compound & case & functional & remark & upper limit of log10 k∞ (k∞ in s⁻¹) at 200 °C & upper limit of log10 k∞ (k∞ in s⁻¹) at 300 °C & upper limit of log10 k∞ (k∞ in s⁻¹) at 400 °C \\
\hline
gas-phase reaction SnF4(NCMe) → SnF4 + MeCN & NCMe: acetonitrile & a collision-limit estimate on PBE0-D3(BJ) & not checked against measurements & 9.1 & 10.5 & 11.5 \\
gas-phase reaction Hf(NEt2)(OMe)3 → Hf(NEt2)(OMe)2 + OMe & - & a collision-limit estimate on PBE0-D3(BJ) & not checked against measurements & -32.2 & -23.2 & -16.9 \\